DFT results

MACE-MPA-0 (machine-learned potential) predicts that the point defect La_Li⁰ in tetragonal In6 La1 Li1 (P4/mmm) (supercell size: 32 atoms, reference: pure elements) has a formation energy E_f of -1.03 eV.
GGA-PBEsol gives the point defect V_O⁰ (4-fold site) in monoclinic HfO2 (24-atom host supercell, Hf-rich regime) a formation energy E_f of 1.04 eV.
MACE-MPA-0 (machine-learned potential) gives the point defect Ge_Si⁰ (site 2 of 10) in monoclinic Ge2 Si5 (Cm) (42-atom host supercell, Ge-rich regime) a formation energy E_f of 0.06 eV.
SevenNet-0 (machine-learned potential) predicts that the point defect Si_Ge⁰ in rhombohedral Ge1 Mg2 O6 Si1 (R3) (supercell size: 40 atoms, reference: pure elements) has a formation energy E_f of -2.80 eV.
GGA-PBEsol gives the point defect Mo_Nb⁰ in trigonal Mo2 Nb1 (P-3m1) (27-atom host supercell, Mo-rich regime) a formation energy E_f of -0.13 eV.
RPBE predicts that the point defect Li_i⁰ in cubic ZnIn2S4 (Fd-3m) (supercell size: 28 atoms, reference: pure elements) (remark: doubtful: it includes the strain energy of another functional's geometry) has a formation energy E_f of -0.31 eV.
PBEsol+D3(BJ) predicts that the point defect Cd_As⁰ (4-fold site) in trigonal As4 Ba1 Cd4 Sr1 (P-3m1) (supercell size: 30 atoms, reference: pure elements) (remark: doubtful: it includes the strain energy of another functional's geometry) has a formation energy E_f of 2.76 eV.
GGA-PBE gives the point defect Pd_i⁰ in half-Heusler YPdSb (supercell size: 24 atoms, reference: pure elements) a formation energy E_f of 0.39 eV.
GGA-PBEsol gives the point defect V_Sc⁰ in rhombohedral In1 N2 Sc1 (R-3m) (in-plane biaxial strain of -2%, (0001) orientation (pseudocubic {111}), 28-atom simulation cell, elemental phases as reference) a formation energy E_f of 8.91 eV.
GGA-PBEsol predicts that the point defect V_C⁰ (site 5 of 5) in rhombohedral Al4 C5 Hf1 Zr1 (R3m) (supercell size: 33 atoms, reference: pure elements) has a formation energy E_f of 0.28 eV.
MACE-MPA-0 (machine-learned potential) predicts that the point defect V_Sn⁰ in A15 Zr3Sn (Pm-3n) (32-atom host supercell, Zr-rich regime) has a formation energy E_f of 2.33 eV.
r²SCAN gives the point defect Al_In⁰ (site 3 of 4) in monoclinic Al1 As1 In4 P4 (Cm) (supercell size: 30 atoms, reference: pure elements) a formation energy E_f of -0.63 eV.